Simulation summary

## substitutional S (Si site) at the (101) twin boundary of NiSi in the MnP structure, with 0.99 solute atoms per square nanometre
r²SCAN results
remark: a lower structure may exist
shortest sulfur-nickel distance: 2.17 Å
shortest sulfur-silicon distance: 2.74 Å
q$_{Bader}$(S solute): -0.66 e
extra boundary-normal displacement of the grains compared with the clean boundary (positive = expansion): 0.03 Å

## NiAl (space group Pm-3m), S migration by the interstitial mechanism, at the highest saddle for diffusion in three dimensions, S next to 2 Ni and 3 Al
r²SCAN results
shortest sulfur-nickel distance: 2.03 Å
shortest sulfur-aluminum distance: 2.09 Å
distance from S to the nearest ideal Al lattice site: 1.40 Å
S jump distance: 1.34 Å